## NbMo3N4 [No. 187]
PBEsol results
density of states N(E) averaged over approximately E_F ± 0.4 eV: 0.352 states/eV per atom

## ordered W0.5Mo0.5N [No. 156], boron atom occupying a nitrogen lattice site (site 3 of 4), 6.25% B
r²SCAN results
density of states N(E) averaged over approximately E_F ± 0.4 eV: 0.334 states/eV per atom

## B2 MgTl [No. 221]
PBEsol results
density of states N(E) averaged over approximately E_F ± 0.4 eV: 0.386 states/eV per atom

## InAlNSb [No. 160], neutral aluminum self-interstitial, 28-atom cell
PBE results
density of states N(E) averaged over approximately E_F ± 0.4 eV: 0.224 states/eV per atom

## LaNi2P2 [No. 139]
PBEsol results
density of states N(E) averaged over approximately E_F ± 0.4 eV: 0.432 states/eV per atom

## Ti2NbTa2C5 [No. 160], boron atom occupying a carbon lattice site (next to 3 Nb and 3 Ta), 20% B
PBE results
density of states N(E) averaged over approximately E_F ± 0.4 eV: 0.302 states/eV per atom

## rutile RhO2
PBEsol results
density of states N(E) averaged over approximately E_F ± 0.4 eV: 0.597 states/eV per atom

## Co3Ni3P2As4 [No. 8]
PBE results
density of states N(E) averaged over approximately E_F ± 0.4 eV: 0.467 states/eV per atom